Within DFT-HSE06, Pt substituting for In (site 2 of 2) in gamma-InSe [R3m] (1 in 14) is found to have a calculated highest occupied to lowest unoccupied eigenvalue gap of 0.647 eV, a total spin moment ms of the cell of 1 μ_B and a highest spin magnetic moment among all atomic sites of 0.465 μ_B.

Within HSE06+D3(BJ), a neutral Te vacancy in Pt3S4Te2 [C2/m] (27-atom cell) is found to have a calculated highest occupied to lowest unoccupied eigenvalue gap of 0.000 eV.

Within DFT-PBEsol, W replacing Ti in titanium trisulfide [#11] (sublattice concentration 1/8) is found to have a calculated highest occupied to lowest unoccupied eigenvalue gap of 0.040 eV.

Within vdW-DF3-opt2, Ag substituting for Zn (next to 2 Se and 2 Te) in HgZnSeTe [P1] (1 in 8) is found to have a calculated highest occupied to lowest unoccupied eigenvalue gap of 0.000 eV.